Simulation summary

Q: What does r2SCAN ΔSCF on r2SCAN+rVV10 geometries give for a Cl atom (bonded to 3 Ir of the surface; one of 2 alike) of reacted Cl2 (split into 2 × Cl (on Ir)) on bare Ir(111) (coverage 0.98 per nm²) (remark: not checked against measurements; other products may be lower)?
A: The Cl 2p3/2 XPS chemical shift referenced to Cl bonded to Cl in gas-phase Cl$_{2}$, with the work function of the surface without adsorbate added is -3.57 eV, the initial-state Cl 2p3/2 CLS vs Cl bonded to Cl in Cl$_{2}$(g), with the adsorbate-free surface work function Φ added is 0.56 eV and the final-state contribution to the Cl 2p3/2 core-level shift relative to Cl bonded to Cl in gas-phase Cl$_{2}$ after adding the work function of the adsorbate-free surface is -4.13 eV.